V_O with added F near the a-SiO2/a-InGaZnO4 interface (model 2) (depth in a-InGaZnO4 = 3.2 Å, relative to interface 1) was studied in DFT-r2SCAN (remark: one site in one model; a nearby site is lower; a lower state of another sort isn't counted; a lower structure may be missing; includes a wider rearrangement of the stack; not checked against measurements), where its binding energy (positive if bound) relative to interstitial F 7.0 Å into the amorphous InGaZnO4 (Fermi level at the VBM of amorphous InGaZnO4) equals 2.87 eV and its binding energy (positive if bound) relative to interstitial F 7.0 Å into the amorphous InGaZnO4 (Fermi level at mid-gap of amorphous InGaZnO4) equals 3.41 eV.